trigonal ordered Fr₃TeSe₀.₅S₀.₅ [P3] / PET-MAD-S 1.6 (machine-learned potential) / frequency of the lowest Γ-point optical mode (negative values denote imaginary frequencies) 22.70 cm⁻¹
monoclinic AgPO₃ [C2/m] / PBEsol / frequency of the lowest Γ-point optical mode (negative values denote imaginary frequencies) 52.20 cm⁻¹
InGaAl2Sb2As2 [Cm], +2.4% uniaxial strain along [010] / PBEsol / frequency of the lowest Γ-point optical mode (negative values denote imaginary frequencies) 37.13 cm⁻¹
hexagonal NaBeAs [P6̄m2] / PBEsol / frequency of the lowest Γ-point optical mode (negative values denote imaginary frequencies) 123.7 cm⁻¹
trigonal Se [P3121] / r2SCAN+D3(BJ) / frequency of the lowest Γ-point optical mode (negative values denote imaginary frequencies) 106.4 cm⁻¹ / mean κ_lat (T = 300 K) 2.139 W m-1 K-1 / lattice thermal conductivity perpendicular to the c axis at 300 K 0.879 W m-1 K-1 / lattice thermal conductivity κ_L along c at 300 K 4.659 W m-1 K-1 / orientation-averaged phonon thermal conductivity at 300 K for isotopically pure material 2.179 W m-1 K-1 [experiment: thermal conductivity 0.02 W/(cm K), or 2 W/(m K) (hexagonal, 300 K), thermal conductivity 1.31 W/(m K) (gray (trigonal), in the basal plane, 298 K), thermal conductivity 4.52 W/(m K) (A8, along c)]
rhombohedral Ga₇PAs₆ [R3m] / PBEsol / frequency of the lowest Γ-point optical mode (negative values denote imaginary frequencies) 35.09 cm⁻¹ / mean κ_lat (T = 300 K) 28.57 W m-1 K-1 / lattice thermal conductivity perpendicular to the c axis at 300 K 30.19 W m-1 K-1 / lattice thermal conductivity κ_L along c at 300 K 25.31 W m-1 K-1 / orientation-averaged phonon thermal conductivity at 300 K for isotopically pure material 29.07 W m-1 K-1
cubic Sr₂AlVO₆ [Fm3̄m] / r2SCAN / frequency of the lowest Γ-point optical mode (negative values denote imaginary frequencies) 131.0 cm⁻¹ / relative permittivity ε_r (electronic contribution, averaged over directions) 5.554 / isotropically averaged refractive index n(λ → ∞) 2.357 / signed birefringence (n_ε − n_ω) 0.000
monoclinic KLiSnS₂ [C2/m], 3 GPa / r2SCAN / frequency of the lowest Γ-point optical mode (negative values denote imaginary frequencies) 27.54 cm⁻¹
MgTiZn2 [Fm-3m] / HSE12 / frequency of the lowest Γ-point optical mode (negative values denote imaginary frequencies) 143.3 cm⁻¹
orthorhombic IrCu₂ [Immm] / MACE-MPA-0 (machine-learned potential) / frequency of the lowest Γ-point optical mode (negative values denote imaginary frequencies) 116.0 cm⁻¹
tetragonal ZrAgCd₂ [P4/mmm] / MACE-MPA-0 (machine-learned potential) / frequency of the lowest Γ-point optical mode (negative values denote imaginary frequencies) 68.07 cm⁻¹
PbSi3CGe3 [Amm2], +2.25% biaxial strain in the (010) plane / PBEsol / frequency of the lowest Γ-point optical mode (negative values denote imaginary frequencies) 45.06 cm⁻¹
rhombohedral Ga₅N₂P₂As [R3m] / MACE-MPA-0 (machine-learned potential) / frequency of the lowest Γ-point optical mode (negative values denote imaginary frequencies) 50.10 cm⁻¹
Ti4LiCu [Cmmm] / PET-OMat-S (machine-learned potential) / frequency of the lowest Γ-point optical mode (negative values denote imaginary frequencies) 126.8 cm⁻¹
WAu4 [R-3m] / optB88-vdW / frequency of the lowest Γ-point optical mode (negative values denote imaginary frequencies) 23.62 cm⁻¹
cubic HfCu₃ [Pm3̄m], lattice fixed to that of VCu₃ / HSE06 / frequency of the lowest Γ-point optical mode (negative values denote imaginary frequencies) 86.03 cm⁻¹
cubic TaNi₅ [F4̄3m], under uniaxial strain of -1.2% in the [111] direction / PET-MAD-S 1.6 (machine-learned potential) / frequency of the lowest Γ-point optical mode (negative values denote imaginary frequencies) 99.76 cm⁻¹
cubic AuIn₂ [Fm3̄m], (110) in-plane biaxial strain of +1%, no out-of-plane cell relaxation / PBEsol / frequency of the lowest Γ-point optical mode (negative values denote imaginary frequencies) 110.4 cm⁻¹
cubic BaSiF₆ [Fm3̄m], (001)-plane biaxial strain: +3% / PBEsol / frequency of the lowest Γ-point optical mode (negative values denote imaginary frequencies) 39.12 cm⁻¹ / relative permittivity ε_r (electronic contribution, averaged over directions) 1.791 / isotropically averaged refractive index n(λ → ∞) 1.338 / signed birefringence (n_ε − n_ω) 0.007
Ca4AuCu [I422], +2% biaxial strain in the (001) plane / PBEsol / frequency of the lowest Γ-point optical mode (negative values denote imaginary frequencies) -50.26 cm⁻¹
tetragonal Zr₂TiAu [P4/mmm] / PBEsol / frequency of the lowest Γ-point optical mode (negative values denote imaginary frequencies) 91.22 cm⁻¹
trigonal Ba₃Sb₂ [P3̄m1] / r2SCAN / frequency of the lowest Γ-point optical mode (negative values denote imaginary frequencies) 59.90 cm⁻¹ / mean κ_lat (T = 300 K) 1.033 W m-1 K-1 / lattice thermal conductivity perpendicular to the c axis at 300 K 1.053 W m-1 K-1 / lattice thermal conductivity κ_L along c at 300 K 0.993 W m-1 K-1 / orientation-averaged phonon thermal conductivity at 300 K for isotopically pure material 1.035 W m-1 K-1
trigonal NbTiMoS₆ [P3m1] / rVV10 / frequency of the lowest Γ-point optical mode (negative values denote imaginary frequencies) 23.35 cm⁻¹
RbMoF6 [R-3] / HSE06 / frequency of the lowest Γ-point optical mode (negative values denote imaginary frequencies) -194.0 cm⁻¹